Simulation summary

Q: What does DFT (PBEsol) give for Cu2HgSnSe2Te2 in C2?
A: The D(E) averaged from about 0.4 eV below to about 0.4 eV above EF is 0.158 states/eV per atom.

Task: estimate the DFT (PBEsol) result for a neutral Va_{V} center (site 1 of 2) in ZrV3C4 in R-3m, rhombohedral (supercell of 32 atoms).
Answer: D(E) averaged from about 0.4 eV below to about 0.4 eV above EF 0.429 states/eV per atom

Task: estimate the DFT (r2SCAN) result for VMoSb4 in Cm, monoclinic.
Answer: D(E) averaged from about 0.4 eV below to about 0.4 eV above EF 0.480 states/eV per atom

Task: estimate the r²SCAN+SOC result for AuAg2 in I4_1/amd, tetragonal.
Answer: D(E) averaged from about 0.4 eV below to about 0.4 eV above EF 0.289 states/eV per atom

When Ni3Fe (Pm-3m) is measured, the ordered moment is 2.99 μB (Cu3Au type, for Fe, ordered state).
Q: What does WC give for L12 Ni3Fe in Pm-3m, cubic?
A: The D(E) averaged from about 0.4 eV below to about 0.4 eV above EF is 0.870 states/eV per atom, the electron spin polarization in an energy window around EF is -59.62 % and the largest atomic spin magnetic moment is 2.843 Bohr magnetons.

Q: What does DFT (LDA) give for a neutral O vacancy in Sc6In2O in Fm-3m (36-atom cell)?
A: The D(E) averaged from about 0.4 eV below to about 0.4 eV above EF is 1.075 states/eV per atom.

Q: What does r²SCAN+SOC give for Zr3N2 in C2/m?
A: The D(E) averaged from about 0.4 eV below to about 0.4 eV above EF is 0.419 states/eV per atom.

Q: What does DFT (LDA) give for Zr4IrPt7Ag4 in C2, monoclinic (well-separated dopants)?
A: The D(E) averaged from about 0.4 eV below to about 0.4 eV above EF is 0.380 states/eV per atom.